Q: What does r²SCAN+rVV10 give for monoclinic (P21/c) Hf0.5Zr0.5O2 with Ca on 3.12% of the cation sites and W on 3.12% of the cation sites (stress-free, one quasi-random Hf15Zr15CaWO64 cell)?
A: The effective coordination number of W is 6.3, the mean bond length of W is 1.973 Å, the effective coordination number of O is 3.4 and the mean bond length of O is 2.128 Å.